r2SCAN meta-GGA gives Y<sub>4</sub>SbAsS<sub>2</sub> [P2/m] a Sb-site V<sub>zz</sub> of 2.11 ×10²¹ V/m², a (V<sub>xx</sub> − V<sub>yy</sub>)/V<sub>zz</sub> at the Sb site of 0.28, a magnitude of the Sb quadrupole coupling constant of 27.7 MHz, a frequency of the uppermost Sb NQR line of 8.18 MHz, an As-site V<sub>zz</sub> of 2.01 ×10²¹ V/m² and a (V<sub>xx</sub> − V<sub>yy</sub>)/V<sub>zz</sub> at the As site of 0.04.